Computed values

With HSE06, we obtain for P on Ge's site with added H near the interface of pseudomorphic Si0.5Ge0.5 on Si(001) (located in Si0.5Ge0.5, interface 1 at a distance of 3.5 Å) (remark: one site in one model; one charge is only metastable; the passivant doesn't stay bonded at the defect; this method missed its lab check) a defect transition level (+2/+1) above EV of Si0.5Ge0.5 of -0.04 eV, a defect transition level (+2/0) above EV of Si0.5Ge0.5 of -0.18 eV and a defect transition level (+1/0) above EV of Si0.5Ge0.5 of -0.32 eV. With r2SCAN, we obtain for interstitial H near the interface of SiO2 on Si0.5Ge0.5(001) strained to Si (0.4 Å into the amorphous SiO2 from interface 2, bonded to 1 Si at charge +1, bonded to 1 Si at charge -1) (remark: one site in one model; its rebonding leaves an atom further out short of a bond; the same calculation in HSE06 missed its lab check) a defect transition level (0/-1) above EV of Si0.5Ge0.5 of 0.24 eV. Calculations on a vacancy on the Ge site near the interface of HfO2/SiO2 on Si0.5Ge0.5(001) pseudomorphic to Si (IF 1, upper (001) Si0.5Ge0.5 face against SiO2, depth 1.7 Å in Si0.5Ge0.5, NN: 4 Si) with r2SCAN (remark: one site in one model; one charge is only metastable; the defect moves or rebonds away from this site; includes a wider rearrangement of the stack; not converged with the cell's size; the same calculation in HSE06 missed its lab check) yield a defect transition level (+1/0) above EV of Si0.5Ge0.5 of -0.47 eV.